Simulation summary

SiH2N(C(CH3)(NCH3))(CH3) adsorbed on Si-terminated MnP-type RhSi(011) (axes b < a < c) | rev-vdW-DF2 (remark: this method missed its lab check) | formation energy ΔE_f with respect to gaseous CH4, NH3, SiH4 and H2: 1.50 eV
Al_Zn with added H near the a-Al2O3/a-InGaZn4O7 interface, 6.7 Å deep in a-InGaZn4O7, measured from interface 1 | DFT-r2SCAN (remark: one site in one model; not checked against measurements) | H binding energy relative to interstitial H 6.9 Å into a-InGaZn4O7, positive if bound, E_F at the VBM of a-InGaZn4O7: -0.29 eV | hydrogen binding energy with respect to interstitial H 6.9 Å into amorphous InGaZn4O7 (positive = bound), Fermi level in the middle of the amorphous InGaZn4O7 band gap: -0.29 eV | binding energy relative to interstitial H 6.9 Å into amorphous InGaZn4O7, bound positive, Fermi level at the amorphous InGaZn4O7 conduction band edge: -0.29 eV